{"formula": "Cu2SbPS6", "sg": "Cm", "xc": "BEEF-vdW", "remark": "doubtful: the cell and its end members may not have kept one structure", "alloy formation enthalpy from the C2/m parent compounds CuPS3 and CuSbS3 [meV/atom]": 2.281}